First-principles data

orthorhombic Y2TiO5 (Pnma), neutral Y vacancy, Y-rich
functional: DFT (r2SCAN)
defect formation energy: 14.0 eV

cubic Gd3YO6 (#206), V_Y^0 defect, Y-rich
functional: DFT (r2SCAN)
defect formation energy: 14.2 eV

orthorhombic Sc3CoC4 (#71), V_C^0 defect, C-rich
functional: DFT (r2SCAN)
defect formation energy: 1.7 eV

ferruccite (NaBF4) (Cmcm), neutral B vacancy, B-rich
functional: r²SCAN+rVV10
defect formation energy: 14.1 eV

NaCl-type manganese mononitride, V_N^0 defect, N-rich
functional: DFT (r2SCAN)
defect formation energy: 0.8 eV

rhombohedral Bi2MgS4 (#166), V_S^0 defect, S-rich
functional: HSE06+D3
defect formation energy: 2.0 eV

orthorhombic K2CuNbSe4 (#70), V_Cu^0 defect, Cu-rich
functional: DFT (r2SCAN)
defect formation energy: 1.6 eV

rhombohedral BiSb3Te6 (#160), V_Sb^0 defect, Sb-rich
functional: r²SCAN+rVV10
defect formation energy: 0.8 eV

orthorhombic SrZnSnSe4 (#43), V_Zn^0 defect, Zn-rich
functional: DFT (r2SCAN)
defect formation energy: 3.3 eV

monoclinic Ag2HgSnTe2Se2 (#5), V_Ag^0 defect, Ag-rich
functional: r²SCAN+rVV10
defect formation energy: 0.3 eV

monoclinic TaVO5 (#15), Vac_V^0 defect, V-rich
functional: r²SCAN+U
defect formation energy: 11.5 eV

monoclinic Hf5O2N5 (#12), V_N^0 defect, N-rich
functional: DFT (r2SCAN)
defect formation energy: 3.9 eV

orthorhombic Rb2SbBr5 (#62), V_Br^0 defect, Br-rich
functional: r²SCAN+rVV10
defect formation energy: 2.0 eV

NbNi2Ir (Pmmn), neutral Nb vacancy, Nb-rich
functional: DFT (r2SCAN)
defect formation energy: 3.9 eV

tetragonal HgCd4S5 (#82), V_S^0 defect, S-rich
functional: hybrid DFT (HSE06)
defect formation energy: 2.4 eV

orthorhombic Y2AlTe (#63), V_Al^0 defect, Al-rich
functional: DFT (r2SCAN)
defect formation energy: 2.5 eV

NaCa9Ti9TaSi10O50 (P1), neutral O vacancy, O-rich
functional: r²SCAN+U
defect formation energy: 5.8 eV

Sr4Nb5O15 (C2/m), neutral O vacancy, O-rich
functional: DFT (r2SCAN)
defect formation energy: 6.6 eV

tetragonal ZrGeSb (#129), V_Zr^0 defect, Zr-rich
functional: DFT (r2SCAN)
defect formation energy: 4.3 eV

hexagonal LiBaSb (#194), V_Ba^0 defect, Ba-rich
functional: r²SCAN+rVV10
defect formation energy: 4.0 eV

orthorhombic CuGePS (#29), V_Cu^0 defect, Cu-rich
functional: DFT (r2SCAN)
defect formation energy: 0.8 eV

orthorhombic Y3GaS2 (#63), V_Y^0 defect, Y-rich
functional: r²SCAN+rVV10
defect formation energy: 1.4 eV

rhombohedral Mn4Co3 (#148), V_Mn^0 defect, Mn-rich
functional: DFT (r2SCAN)
defect formation energy: 2.9 eV

rhombohedral ZrTi2N2 (#166), V_N^0 defect, N-rich
functional: DFT (r2SCAN)
defect formation energy: 4.1 eV

monoclinic Fe2O2(TeO3) (#14), V_Fe^0 defect, Fe-rich
functional: r²SCAN+U
defect formation energy: 6.4 eV

Zn2TaN3 (Cmc21), neutral N vacancy, N-rich
functional: r²SCANh
defect formation energy: 3.5 eV

monoclinic Y5ScN6 (#12), V_N^0 defect, N-rich
functional: DFT (r2SCAN)
defect formation energy: 2.8 eV

trigonal LaGaTeO6 (#163), V_O^0 defect, O-rich
functional: DFT (r2SCAN)
defect formation energy: 3.2 eV

Sr6YAl(BO3)6 (R-3), neutral O vacancy, O-rich
functional: DFT (r2SCAN)
defect formation energy: 6.6 eV

trigonal Hf2Pd3Zn (#164), V_Zn^0 defect, Zn-rich
functional: DFT (r2SCAN)
defect formation energy: 1.1 eV

spinel Lu2CdS4, V_Cd^0 defect, Cd-rich
functional: DFT (r2SCAN)
defect formation energy: 4.3 eV

Pr(OH)3 (P63/m), neutral Pr vacancy, Pr-rich
functional: DFT (r2SCAN)
defect formation energy: 11.9 eV